DFT results

SrLaCu2Sb2(11-20) surface [P-3m1], 8.8 Å thick layer by N12-SX → workfunction 2.96 eV